TlH3S2 [Pmma, no. 51] / DD-r2SCANH with spin-orbit coupling / calculated bandgap energy: 3.00 eV
Hg6(PF6)Te4F3 [R3, no. 146] / r2SCAN with independent particles and HSE06's gap, at long wavelengths / long-wavelength birefringence in the independent-particle approximation: 0.012 / independent-particle refractive index in the long-wavelength limit: 2.00
CsLi(N3)2 [I-42d, no. 122] / G0W0 with spin-orbit coupling / calculated bandgap energy: 8.19 eV
tetradymite-type Sb2Te2Se, temperature: 600, doping: 20 / DFT (r2SCAN) / dual-sign Seebeck coefficient at 600 K: 0 uV/K / PF(best axis)/PF(polycrystal) for electron doping: 1.16
LiCdInSe3 [Cm] / G0W0@r2SCAN (with r2SCAN's spin-orbit coupling added) / calculated min. direct gap (G0W0, incl. SOC): 2.38 eV / calculated difference between the direct and fundamental band gaps (G0W0+SOC): 0.00 eV
AgTa(BO3)2 [R-3] / hybrid DFT (HSE06) / calculated direct gap Eg^dir: 4.60 eV
Ti2Ge2SbTe [P4mm, no. 99] / DFT (PBEsol) / resistivity of a square wire of width 8 nm at 300 K: 50.0 μΩ-cm
Sr5Ga5Si3H2 [R3m, no. 160] / anisotropic Eliashberg theory in r2SCAN / superconducting transition temperature from anisotropic Eliashberg theory with the r2SCAN functional: 5.0 K
NaZn2InTe4 [I-42m, no. 121] / derived from perturbation theory for the dielectric response (r2SCAN) / maximum principal refractive index n_max: 2.70 / mean Born effective charge Z* of indium: 2.69 e
LuIr2Si2 [P4/nmm, no. 129] / linear response in r2SCAN / electron-phonon coupling constant λ: 0.69
CaIrAs [P213], temperature: 300, grain: 50 / Boltzmann equation in PET-MAD, on a structure that the potential relaxed and DFT didn't / directionally averaged lattice contribution to the thermal conductivity at 300 K (MLFF + BTE): 1.15 W/mK / largest eigenvalue of the κl tensor at 300 K (MLIP + BTE): 1.15 W/mK / lattice thermal conductivity along the least conductive direction at 300 K (BTE, machine-learned potential): 1.15 W/mK / highest-to-lowest directional ratio of lattice thermal conductivity κl at 300 K obtained by solving the BTE with a machine learning potential (MLP): 1.00 / average isotopically pure lattice thermal conductivity at 300 K (BTE, machine-learning potential): 1.15 W/mK / average phonon linewidth as a percentage of frequency at 300 K from a BTE calculation with a machine learning potential (MLP): 2.7 %
Pb2PaO4Cl [P4/mmm, no. 123] / r2SCAN+rVV10 / net magnetic moment μ: 0.00 μB/atom
MgMo3N4 [R-3m, no. 166] / phonons alone in PBEsol, at 300 K / electron mean free path at 300 K: 5.0 nm
CsGaOBr2 [Pbcm, no. 57] / DFT (r2SCAN) / V/N: 29.6 Å^3/atom
Y4CI5 [C2/m, no. 12] / r2SCAN+rVV10 / net magnetic moment μ: 0.00 μB/atom
ramsdellite TiO2 [Pnma] / DD-r2SCANH / calculated bandgap energy: 4.50 eV [experimental value: TiO2 (phase not stated): band gap = 3.2 eV (bulk)]